We ran rigid-ion Morse (force field) on TiSiO$_4$ [#65] (-1.5% uniaxial deformation along [100]) and found that its volume per atom is 9.3 Å3/atom.